r2SCAN meta-GGA gives a Si-on-Y substitution (Si_Y) in C-type yttrium oxide (Y site with O coordination number 6 and average bond distance 2.28 Å, supercell moment 0 μB for charge -1, 1 μB for charge -2, metastable atomic arrangement for charge -2) (remark: it has rearranged away from the named sites; one charge would lose its carrier to a band; the host also self-traps holes; such energies were too low in their lab check) a vertical emission energy for recombination of a valence band hole with the defect in charge state -2 of 3.61 eV.
r2SCAN meta-GGA gives F on O's site next to Y on Hf's site in monoclinic HfO2 (space group P21/c) (in its lowest form at each charge) (remark: not checked against measurements) a lowest principal value of the force dipole tensor at defect charge q = 0 (positive when it dilates the crystal) of 5.6 eV, a second-largest principal component of the elastic dipole tensor for charge state 0 (positive if the defect expands the lattice) of 8.7 eV and a P1 in the 0 charge state (elastic dipole principal values ordered P1 ≥ P2 ≥ P3, positive for dilatation of the crystal) of 12.5 eV.
RPBE//rev-vdW-DF2 gives the reaction Ru(CH2CHCHCH2)(PhEt)* → Ru(cyclo[C(CH2CH2)CHCHCHCHCH])(CH2CHCHCH2)* + H* on Ru(10-15) precovered with 5.9 CO per nm² (1.69 nm² cell, PhEt: ethylbenzene) (remark: any barrier to entering the layer is left out) a TS energy vs. gas-phase reactant of 1.70 eV.
r2SCAN ΔSCF on HSE06 geometries gives a Zn atom (bonded to 4 O at 1.92 to 2.20 Å; 2.9 Å from the defect's centre; 1.8 Å into the amorphous In3GaZn2O8 from the interface) at an In vacancy with added H (charge 0; 1.7 Å into the amorphous In3GaZn2O8 from the interface) in a stack of a-Al2O3-coated a-In3GaZn2O8 (remark: atoms' shifts narrowly missed their lab check; one small model of the interface) a Zn 2p binding energy shift with respect to the same atom without the defect of 0.09 eV.
r2SCAN+rVV10//rev-vdW-DF2 gives CH2CH2OH on EtCp-precovered Mo(110) (2.3 EtCp/nm²) (slab area 1.75 × 10⁻¹⁴ cm² per cell) (remark: the same calculation in rev-vdW-DF2 missed its lab check on clean surfaces; the clean surface was searched harder than the layer; the clean surface's cell may differ in width) a ΔE_ads relative to the clean surface (positive = weaker adsorption) of 0.80 eV.
r2SCAN with HSE06 band edges gives a Mo-on-Mg substitution (Mo_Mg) in cubic Zn3MgSe4 (space group P-43m, cubic) (ordered phase of the alloy, optimal growth conditions for incorporation, chemical potentials of 0 eV (Mo) and -1.83 eV (Mg) relative to their elemental references) (remark: the defect may not keep this charge in a larger cell; not checked against measurements) an E_f(q = -2, EF = E_VBM) of 8.30 eV.
TASK on r2SCAN+rVV10 geometries gives the Mo(111)/w-Al0.86B0.14N(0001)/Mo(111) capacitor in short circuit (monodomain layer 8 cation planes thick, lower-fraction cation ordered into zigzag chains, abrupt junctions, bcc Mo strained to be commensurate with the layer) (remark: not checked against measurements) an out-of-plane internal field E_int in the film (positive if parallel to the polarization) of -5.3 MV/cm.
transition-state theory on HSE06-D3(BJ)//r2SCAN+rVV10 predicts that the reaction PH3(g) + Cl* → PH2* + HCl(g) (exchange with a surface group; the molecule's H atom bonds to the surface group's Cl atom, and the rest of the molecule stays on the surface) at a surface Ga atom on otherwise clean GaAs(111)A 2×2 surface (neighbouring As capped by H, 1.66 nm² simulation cell) (remark: not checked against measurements; the products lie above the transition state; the saddle may be that of another motion) has a log10 of the rate in s⁻¹ per unoccupied site for gas-phase reactant at 1 Torr crossing the barrier at 400 °C of -3.1, a log10 of the rate in s⁻¹ per unoccupied site for gas-phase reactant at 1 Torr crossing the barrier at 550 °C of -1.8, a log10 of the rate in s⁻¹ per unoccupied site for gas-phase reactant at 1 Torr crossing the barrier at 700 °C of -0.9, a log10 of the rate constant in s⁻¹ from the adsorbed state at 400 °C of 1.3, a log10 of the rate constant in s⁻¹ from the adsorbed state at 550 °C of 3.5 and a log10 of the rate constant in s⁻¹ from the adsorbed state at 700 °C of 5.0.
HSE06 on r2SCAN geometries gives Si (Fd-3m) with Be on 0.781% of the Si sites (3.9×10²⁰ cm⁻³) (periodic array of neutral dopants, at the undoped r2SCAN lattice, no spin-orbit coupling) (remark: this method missed its lab check) a calculated bandgap shift upon doping, measured between the host-like band edges of -0.131 eV.
DFT (PBEsol) gives BeTe (space group F-43m) (in tension along [100], other stresses relaxed) (remark: the same calculation in r2SCAN missed its lab check; in r2SCAN an instability sets in before the peak) an ideal tensile strength (ITS, first local maximum in true stress) of 24.7 GPa.
RPBE ΔSCF on r2SCAN+rVV10 geometries predicts that a surface Ta atom (bonded to 5 N, and to N of the adsorbate; 0.5 Å below the adsorbate-free surface's top heavy atom; one of 2 alike) beside intact adsorbed Sn(NMe2)4 on bare cubic TaN(100), distorted (coverage 0.65 per nm²) (remark: its lab check passed, but had no case like this; the thin slab distorts; the surface is metastable, as it has a lower form; the slab is probably too thin, so it may be 0.4 eV off; its calibration, in a metal, may not carry over; at best metastable, as a reacted form is lower) has a Ta 4f7/2 core-level binding energy relative to EF (calibrated against one experimental peak) of 23.75 eV.
r2SCAN+rVV10 predicts that a surface Ge atom (bonded to 3 Ge, and to Cl of the adsorbate; 0.5 Å below the adsorbate-free surface's top heavy atom) beside reacted SiH3Cl (split into SiH3 (on Ge) and Cl (on Ge)) on bare Ge(100), with buckled dimers (p(2×2)) (coverage 0.78 per nm²) (remark: other products may be lower) has a shortest Ge–Ge bond length of 2.46 Å, a longest Ge-Ge bond distance of 2.51 Å and a length of the Ge-Cl bond to the adsorbed species of 2.20 Å.
HSE06 hybrid DFT predicts that a Zn atom (bonded to 3 O at 1.90 to 2.07 Å and 1 N at 2.00 Å; bonded to the added N; 1.1 Å into the amorphous InGaZnO4 from the interface) at an O vacancy with added N (charge -1; at the interface) in a stack of amorphous SiO2 on amorphous InGaZnO4 (remark: one small model of the interface; includes a wider rearrangement of the stack) has a ground-state Zn partial charge from intrinsic atomic orbitals of 1.51 e.
r2SCAN meta-GGA predicts that the complex formed by a N-on-O substitution and a H interstitial (N_O–H_i) in theta-alumina (space group C2/m, monoclinic) (lowest-energy configuration for each charge state) (remark: not checked against measurements) has a lowest principal value of the force dipole tensor at defect charge q = 0 (positive when it dilates the crystal) of 2.6 eV, a second-largest principal component of the elastic dipole tensor for charge state 0 (positive if the defect expands the lattice) of 4.2 eV and a P1 in the 0 charge state (elastic dipole principal values ordered P1 ≥ P2 ≥ P3, positive for dilatation of the crystal) of 7.0 eV.
RPBE//r2SCAN+rVV10 predicts that the reaction N-H* + HfCl4 → N-HfCl3* + HCl (first ligand exchange) on β-Si3N4(0001) with 6.0 NH2 and 6.0 NH per nm² (1.50 nm² cell) (remark: r2SCAN+rVV10 missed its lab check on barriers; a higher saddle may lie on the way; a lower path may exist) has a ΔE‡ (largest minimum-to-saddle-point energy rise) of 1.26 eV.
r2SCAN ΔSCF on r2SCAN+rVV10 geometries predicts that a C atom (bonded to 3 C, and to Rh of the surface) of intact adsorbed Pt(MeCp)Me3 on Rh(111) (clean surface) (surface coverage 1.01 nm⁻²) (remark: its lab check passed, but had no case like this; partly dissociated, with a bond stretched by over 18%) has a C 1s core-level binding energy relative to EF (calibrated against one experimental peak) of 283.58 eV.
HSE06 hybrid DFT gives a Cr interstitial (Cr_i) in rhombohedral PZT 50/50 (space group R3m, rhombohedral) (remark: a lower state may be missing; less sure for a partly filled d or f shell; the host's gap is unsure; this method missed its lab check) an E(+/2+) - E_VBM of 2.99 eV and an E_CBM - E(+/2+) of 0.93 eV.
optB86b-vdW gives 5-layer WS2 stacked as AbA BcB CaC AbA BaB (anion sites upper case, cation sites lower case) (stacking written from the bottom layer up, anion sites capitalized) (remark: not checked against measurements; this method probably binds layers somewhat too strongly) a layer-layer binding energy per vdW interface of 25.18 meV/Å^2.
r2SCAN ΔSCF on r2SCAN+rVV10 geometries predicts that a C atom (in CO; bonded to O, and to Al of the surface) of the adsorbed product of the step Ni(CO)4 → Ni(CO)3* + CO* on bare Al(111) (coverage 0.91 per nm²) (remark: not checked against measurements; the product may have lower forms) has a C 1s BE shift (adsorbate-free surface WF added, ref. C bound to O and Ni in Ni(CO)4 gas) of -4.20 eV, an initial-state part of the C 1s shift (relative to C bonded to O and Ni in gaseous Ni(CO)4, after adding the adsorbate-free surface's work function) of -0.21 eV and a final-state (screening) part of the C 1s shift (relative to C bonded to O and Ni in gaseous Ni(CO)4, after adding the adsorbate-free surface's work function) of -3.99 eV.
RPBE//rev-vdW-DF2 gives the reaction Ir(hfac)(CO)2(g) + CH3CH2I(g) + 3/2 H2(g) → Ir(s) + 2 CF3CHO(g) + C2H2(g) + 2 CO(g) + CH4(g) + HI(g) (hfac: hexafluoroacetylacetonate) (remark: this method missed its lab check, putting depositions too far uphill) a ΔE_elec of reaction of 3.56 eV, a Gibbs free energy of reaction at 200 °C and 1 bar partial pressure of each gas of 0.46 eV, a Gibbs free energy of reaction at 300 °C and 1 bar partial pressure of each gas of -0.14 eV and a Gibbs free energy of reaction at 400 °C and 1 bar partial pressure of each gas of -0.73 eV.
DFT (PBEsol) predicts that the complex formed by an O interstitial and a Zr vacancy (O_i–V_Zr) in cubic zirconium trialuminide (space group Pm-3m, cubic) (remark: not checked against measurements) has a ΔEf relative to the most stable O site (Al-rich limit set by E_f = 0 for a native defect) of 0.00 eV, a ΔEf relative to the most stable O site (Zr-rich limit set by E_f = 0 for a native defect) of 0.99 eV and an E_f − E_f,min for O sites at mid-range chemical potentials of 0.32 eV.
ωB97M-V/C-PCM//B3LYP-D4 predicts that the Si-O bond-breaking step in wet etching of Ga silicate by aqueous OH⁻ (cluster model SiF3-OGa(OH)2(H2O)) (associative alternative to the lowest reaction path identified, at 1 M etchant with 3 more explicit waters) (remark: this method missed its lab check; the metal has fewer neighbors than in many solids, so may react far more easily than its film; the metal may hold too few waters; forms with a further bridge, which can be much lower, were left out) has an overall free-energy barrier ΔG‡ (25 °C, largest climb from the reactants or any earlier minimum) of 36.8 kJ mol⁻¹.
LAK on r2SCAN geometries gives an O atom (bonded to 4 In; 3.39 Å from the defect) at an O vacancy (charge +2; the missing O was bonded to 4 In; nearest metals In at 2.0 Å, In at 2.6 Å, In at 2.6 Å, In at 2.7 Å and In at 3.6 Å) in amorphous In-Ga-Zn oxide (In:Ga:Zn = 4:1:1) (remark: such values missed their lab check; a learned potential made the glass; includes a lasting rearrangement of the glass) a ¹⁷O QCC (C_Q) of -2.12 MHz.
RPBE on r2SCAN geometries predicts that one impact of a neutral 35 eV Ar atom on (100)-oriented silicon with 10.2 × 10¹⁴ chlorine atoms/cm² added to its bare p(2×2) asymmetric-dimer surface (impinging along the normal, 0.1 Å off the middle of the widest gap between top atoms, lateral distances 0.29 Å to Cl sitting 1.1 Å below the top and 0.60 Å to Si sitting 3.0 Å below the top, 0 K slab, when the force on the projectile peaks) (remark: not checked against measurements; one trajectory, not a mean) has a potential energy with respect to the substrate at rest and the projectile at infinite separation of 18.18 eV.
PBEsol (partly with r2SCAN force constants) + T-matrix and Boltzmann transport predicts that interstitial Al in MgO (space group Fm-3m) (charge +1, no free-carrier scattering) (remark: the same calculation in r2SCAN missed its lab check on dopants that give free carriers; the defect's scattering is probably a little low) has a lattice thermal conductivity at room temperature for a defect concentration of 1 × 10¹⁷ cm⁻³ of 54.2 W m-1 K-1, a lattice thermal conductivity κL (300 K, 1e18 defects/cm³) of 53.6 W m-1 K-1, a lattice thermal conductivity at room temperature for a defect concentration of 1 × 10¹⁹ cm⁻³ of 48.8 W m-1 K-1, a κph (T = 300 K, N_def = 1 × 10²⁰ cm⁻³) of 30.1 W m-1 K-1 and a phonon heat conductivity for 1 × 10²¹ defects per cubic centimeter at room temperature of 11.5 W m-1 K-1.
r2SCAN meta-GGA gives an additional gallium atom in the amorphous W50Si20N30 matrix (atom relaxed after insertion at the largest voids, unweighted mean over sites) (remark: a learned potential made the glass) a Bader charge of Ga at rest of 0.13 e, a Bader atomic volume of Ga in the relaxed resting position of 13.1 Å³, a magnetic moment of Ga at rest of 0 Bohr magnetons and an equilibrium distance between Ga and the closest atom of 2.35 Å.
HSE06 on r2SCAN geometries gives an O atom (bonded to 2 Ga and 2 Zn at 1.84 to 2.14 Å) in amorphous In-Ga-Zn oxide (In:Ga:Zn = 2:1:3) (defect-free, quenched sample 7) (remark: such values missed their lab check; a learned potential made the glass; the sign means little, as η is near 1) a ¹⁷O QCC (C_Q) of -2.74 MHz.
HSE06 hybrid DFT gives an O vacancy holding one H (charge 0; as H on metal; the missing O was bonded to 1 In and 2 Ga; nearest metals Ga at 1.7 Å, Ga at 1.7 Å, Zn at 2.9 Å, In at 3.4 Å and Zn at 3.5 Å) in amorphous phase of InGaZnO4 (270 K/ps quench) (remark: not checked against measurements; a learned potential made the glass) an energy relative to the average of the two neighboring charge states (positive if this form is never stable) of 0.60 eV.
HSE06 on r2SCAN geometries gives a Zn atom (bonded to 4 O at 1.95 to 2.06 Å) in amorphous gallium zinc oxide with an atomic Ga:Zn ratio of 1:1 (quenched sample no. 3, free of defects) (remark: such values missed their lab check; a learned potential made the glass) a ⁶⁷Zn C_Q of 21.0 MHz.
HISS predicts that interstitial O near the interfaces of the HfO2/SiO2/Si(001) structure (0.8 Å into the Si from interface 1, the upper (001) face of Si against SiO2, bonded to 2 Si at charge 0, bonded to 2 Si at charge -2, Fermi level at the VBM of Si, against O2 molecules) (remark: one site in one model; the defect moves or rebonds away from this site; not converged with the cell's size; not checked against measurements) has an E_f (q = 0) of -4.07 eV.
r2SCAN + T-matrix and Boltzmann transport gives an Y-on-In substitution (Y_In) in bixbyite indium oxide (space group Ia-3, cubic) (In site with C2 symmetry, charge state +2, free-carrier scattering neglected, defect concentration 1 × 10²⁰ cm⁻³) (remark: this method missed its lab check on dopants that give free carriers) a LTC at room temperature with the defect modelled solely by its mass difference ΔM of 13.3 W m-1 K-1.
ωB97M-V//r2SCAN+rVV10 gives the reaction O-H* + GaMe2(OiPr) → O-GaMe(OiPr)* + CH4 (first ligand exchange) on hydroxylated β-Ga2O3(010), with 5.8 terminal OH and 5.8 bridging OH per nm² (1.37 nm² cell) (remark: not checked against measurements) a ΔE_ads before reaction (negative if bound) of -2.03 eV and a reaction energy ΔE, separated reactants → separated products, at the most favorable site found of -2.84 eV.